First-principles data

We ran LAK on r2SCAN geometries on an In atom (bonded to 5 O at 2.08 to 2.27 Å) in amorphous In-Ga-Zn-O (In:Ga:Zn = 1:2:1) (pristine, quenched model 7) (remark: such values missed their lab check, which had only other elements; a learned potential made the glass) and found that its C_Q(¹¹⁵In) is -160 MHz.
We ran r²SCAN on an In atom (bonded to 5 O; 2.93 Å from the defect) at an O vacancy holding one H (charge +1; as H on metal; the missing O was bonded to 4 In; nearest metals In at 2.0 Å, In at 2.4 Å, In at 2.4 Å, In at 2.9 Å and In at 3.4 Å) in amorphous In-Zn oxide (In:Zn = 5:1) (remark: such values missed their lab check, which had only other elements; a learned potential made the glass) and found that its C_Q(¹¹⁵In) is -329 MHz and its asymmetry parameter of the nuclear quadrupole interaction is 0.66.
We ran r²SCAN on an In atom (bonded to 5 O; 3.86 Å from the defect) at an O vacancy (charge 0; the missing O was bonded to 4 In; nearest metals In at 1.8 Å, In at 2.1 Å, In at 2.3 Å, In at 2.7 Å and Ga at 3.7 Å) in amorphous In-Ga oxide (In:Ga = 2:1) (remark: such values missed their lab check, which had only other elements; a learned potential made the glass) and found that its C_Q(¹¹⁵In) is 353 MHz and its asymmetry parameter of the nuclear quadrupole interaction is 0.26.
We ran r²SCAN on an In atom (with a share of the trapped electrons; neighbours O at 2.08, 2.10, 2.12 and 2.19 Å; nearest metal In at 3.00 Å; 1.97 Å from the defect) at an O vacancy (charge 0; the missing O was bonded to 3 In and 1 Ga; nearest metals In at 1.6 Å, In at 2.0 Å, Ga at 2.4 Å, In at 2.4 Å and In at 3.7 Å) in amorphous In-Ga oxide (In:Ga = 1:1) (remark: such values missed their lab check, which had only other elements; a learned potential made the glass) and found that its C_Q(¹¹⁵In) is 190 MHz and its asymmetry parameter of the nuclear quadrupole interaction is 0.89.
We ran r2SCAN with semicore states on an In atom (bonded to 5 O at 2.04 to 2.22 Å) in a-InGaO (In:Ga = 3:1) (pristine, quenched model 5) (remark: such values missed their lab check, which had only other elements; a learned potential made the glass) and found that its C_Q(¹¹⁵In) is 302 MHz.
When an In atom (bonded to 6 O at 2.12 to 2.31 Å) in amorphous In-Ga-Zn-O (In:Ga:Zn = 4:1:1) (pristine, quenched model 6) is calculated with r2SCAN with semicore states (remark: such values missed their lab check, which had only other elements; a learned potential made the glass), the C_Q(¹¹⁵In) is 141 MHz.
When an In atom (bonded to 6 O; 2.80 Å from the defect) at an O vacancy holding two H (charge +2; as one H on metal and a hydroxyl; the missing O was bonded to 1 In and 2 Ga; nearest metals Ga at 1.9 Å, In at 2.1 Å, Ga at 2.5 Å, In at 3.1 Å and Ga at 3.5 Å) in amorphous In-Ga-Zn oxide (In:Ga:Zn = 2:3:1) is calculated with LAK on r2SCAN geometries (remark: such values missed their lab check, which had only other elements; a learned potential made the glass), the C_Q(¹¹⁵In) is -186 MHz.
We ran HSE06 on r2SCAN geometries on an In atom (bonded to 6 O; 2.47 Å from the defect) at an O vacancy with one H 6.8 Å away (charge +1; as H on metal; the missing O was bonded to 2 In, 1 Ga and 1 Zn; the metals nearest to the vacant site are Zn at 1.9 Å, In at 1.9 Å, Ga at 2.3 Å, In at 2.5 Å and In at 3.4 Å) in amorphous In-Ga-Zn-O (In:Ga:Zn = 3:2:1) (remark: such values missed their lab check, which had only other elements; a learned potential made the glass; includes a lasting rearrangement of the glass) and found that its C_Q(¹¹⁵In) is 197 MHz.